According to HISS, H_i near the a-HfO₂/a-SiO₂ interface (0.5 Å inside a-SiO₂ from interface 2, coordinated by 1 O (q = +1) or 1 Si (q = -1)) (remark: one site in one model; shallow levels aren't counted) has a lowest-formation-energy charge state with the Fermi level at the valence band edge of amorphous HfO₂ of 1 e and a stable defect charge for the Fermi level at the bottom of the conduction band of amorphous HfO₂ of -1 e.